Calculated properties

[r2SCAN on HSE06 geometries] InGaZnO4 (IGZO) [P2/m], iron atom occupying a gallium lattice site (FeGa), Ga and Zn ordered in rows, charge 0, spin 5/2, about Cs symmetry, nucleus: O with 1 Ga at 1.88 Å, 1 Fe at 1.92 Å and 1 Zn at 1.99 Å, 1.92 Å from the atom with the most spin, mean of 2 alike: ¹⁷O NQCC = 4.05 MHz, spin density integrated over the atom's Voronoi cell = 0.163 electrons